Simulation summary

formula	space group	theory	density ρ [g/cm³]	energy above the convex hull of competing phases [meV per atom]	E_coh per atom [eV per atom]	density of states at the Fermi level [per eV per atom]
BaCuF2	Fm-3m	DFT (PBE)	5.59	962	3.89	0.07